{"formula": "gaseous SeCl(NiPr2)⁻", "case": "doublet, in loosely held pieces, anion of: chloro(diisopropylamido)selenium", "xc": "ωB97X-D3(BJ)", "distance between Se and Cl [Å]": 6.110, "distance between Se and N [Å]": 1.777}